Calculated properties

LAK on r2SCAN+rVV10 geometries predicts that 2H-MoTe<sub>2</sub> (P63/mmc) substitutionally doped with niobium to 2.6×10²⁰ cm⁻³ (2% of the molybdenum sites) (periodically doped bulk layered solid, neutral dopants, cell held at the pristine r2SCAN+rVV10 size and shape, no spin-orbit interaction) (remark: the same calculation in HSE06 missed its lab check; the sampled k-points may miss some valleys) has a hole optical mass of 1.19 m_0 and an unscreened plasma frequency of 0.549 eV.
DFT-r2SCAN gives heavily doped GaSb (F-43m) with 3.12% substitution of Sb by C ([C] = 5.5×10²⁰ cm⁻³) (ordered neutral dopants, r2SCAN+rVV10 lattice parameters of the pristine host, spin-orbit coupling neglected) (remark: the same calculation in HSE06 missed its lab check) a hole optical mass of 0.331 m_0 and an unscreened plasma frequency of 1.51 eV.
TASK on r2SCAN geometries predicts that Si-doped BAs (F-43m, 3.12% of As sites substituted, 1.1×10²¹ cm⁻³) (neutral dopants in a periodic supercell, undoped r2SCAN lattice parameters, without SOC) (remark: the same calculation in HSE06 missed its lab check) has a hole optical mass of 0.316 m_0 and an unscreened plasma frequency of 2.23 eV.
TASK on r2SCAN geometries gives Mg-doped GaP (F-43m, 6.25% of Ga sites substituted, 1.5×10²¹ cm⁻³) (neutral dopants in a periodic supercell, undoped r2SCAN lattice parameters, without SOC) (remark: the same calculation in HSE06 missed its lab check) a hole optical mass of 0.511 m_0 and an unscreened plasma frequency of 2.04 eV.
LAK on r2SCAN geometries predicts that cubic BN (F-43m) with a 6.25% Be fraction on the B sublattice (5.3×10²¹ cm⁻³) (neutral dopants in a periodic supercell, undoped r2SCAN lattice parameters, without SOC) (remark: the same calculation in HSE06 missed its lab check) has a hole optical mass of 0.806 m_0 and an unscreened plasma frequency of 3.02 eV.
DFT-r2SCAN gives Ge-doped BP (F-43m, 6.25% of P sites substituted, 2.7×10²¹ cm⁻³) (neutral dopants in a periodic supercell, undoped r2SCAN lattice parameters, without SOC) (remark: the same calculation in HSE06 missed its lab check) a hole optical mass of 0.457 m_0 and an unscreened plasma frequency of 2.84 eV.
HSE06 on r2SCAN geometries gives heavily doped AlP (F-43m) with 3.12% substitution of Al by Zn ([Zn] = 7.6×10²⁰ cm⁻³) (neutral dopants in a periodic supercell, undoped r2SCAN lattice parameters, without SOC) (remark: this method missed its lab check) a hole optical mass of 0.619 m_0 and an unscreened plasma frequency of 1.30 eV.
DFT-r2SCAN predicts that heavily doped GaP (F-43m) with 1.56% substitution of Ga by Be ([Be] = 3.9×10²⁰ cm⁻³) (neutral dopants in a periodic supercell, undoped r2SCAN lattice parameters, without SOC) (remark: the same calculation in HSE06 missed its lab check) has a hole optical mass of 0.446 m_0 and an unscreened plasma frequency of 1.09 eV.